First-principles data

Crystal  Space group  Theory  Result
Ca5N2Se2  C2/m  DFT (r2SCAN)  electron density of states mass 0.36 m_e; effective density of conduction states at 300 K 5.5e+18 per cm³; distance to the next conduction band 1.03 eV; hole mass 0.99 m_e; hole density of states mass 1.5 m_e; effective density of valence states at 300 K 4.6e+19 per cm³
YSb5O12  R-3m  DFT (r2SCAN)  electron density of states mass 4.1 m_e; effective density of conduction states at 300 K 2.1e+20 per cm³; distance to the next conduction band 1.01 eV; hole mass 1.9 m_e; hole density of states mass 6.4 m_e; effective density of valence states at 300 K 4.1e+20 per cm³
C10H10N12O2Zn  P21/c  r²SCAN+rVV10  electron density of states mass 4.7 m_e; effective density of conduction states at 300 K 2.5e+20 per cm³; distance to the next conduction band 0.00 eV; hole mass 3.3 m_e; hole density of states mass 6.7 m_e; effective density of valence states at 300 K 4.4e+20 per cm³
chromium hexafluoride  R-3  r²SCAN+rVV10  electron density of states mass 9.0 m_e; effective density of conduction states at 300 K 6.8e+20 per cm³; distance to the next conduction band 0.06 eV; hole mass 12 m_e; hole density of states mass 29 m_e; effective density of valence states at 300 K 3.9e+21 per cm³
C8H8N2O3  P-1  r²SCAN+rVV10  electron density of states mass 5.7 m_e; effective density of conduction states at 300 K 3.4e+20 per cm³; distance to the next conduction band 0.04 eV; hole mass 3.4 m_e; hole density of states mass 7.5 m_e; effective density of valence states at 300 K 5.2e+20 per cm³
Ba5Sb2O2  C2/m  r²SCAN+rVV10  electron density of states mass 1.8 m_e; effective density of conduction states at 300 K 6e+19 per cm³; distance to the next conduction band 0.20 eV; hole mass 1.9 m_e; hole density of states mass 3.9 m_e; effective density of valence states at 300 K 2e+20 per cm³
GdSmO2S  P3m1  DFT (r2SCAN)  electron density of states mass 1.3 m_e; effective density of conduction states at 300 K 3.6e+19 per cm³; distance to the next conduction band of its spin 0.31 eV; hole mass 1.3 m_e; hole density of states mass 2.9 m_e; effective density of valence states at 300 K 1.2e+20 per cm³
HgZn3O4  Pmn21  DFT (r2SCAN)  electron density of states mass 0.059 m_e; effective density of conduction states at 300 K 3.6e+17 per cm³; distance to the next conduction band 2.89 eV; hole mass 1.6 m_e; hole density of states mass 2.0 m_e; effective density of valence states at 300 K 7.2e+19 per cm³
yellow-phase cesium tin iodide  Pnma  r²SCAN+rVV10  electron density of states mass 1.9 m_e; effective density of conduction states at 300 K 6.8e+19 per cm³; distance to the next conduction band 0.00 eV; hole mass 1.1 m_e; hole density of states mass 1.7 m_e; effective density of valence states at 300 K 5.7e+19 per cm³
RaCmF5  C2/c  DFT (r2SCAN)  electron density of states mass 45 m_e; effective density of conduction states at 300 K 7.6e+21 per cm³; distance to the next conduction band of its spin 0.00 eV; hole density of states mass 30 m_e; effective density of valence states at 300 K 4.2e+21 per cm³; distance to the next valence band of its spin 0.00 eV
Sr3Al2MoO9  P-3m1  DFT (r2SCAN)  electron density of states mass 2.6 m_e; effective density of conduction states at 300 K 1e+20 per cm³; distance to the next conduction band 0.07 eV; hole mass 1.6 m_e; hole density of states mass 1.9 m_e; effective density of valence states at 300 K 6.5e+19 per cm³
Au3KRb2Sb2  R-3m  r²SCAN+rVV10  electron density of states mass 0.51 m_e; effective density of conduction states at 300 K 9.2e+18 per cm³; distance to the next conduction band 0.67 eV; hole mass 0.57 m_e; hole density of states mass 3.0 m_e; effective density of valence states at 300 K 1.3e+20 per cm³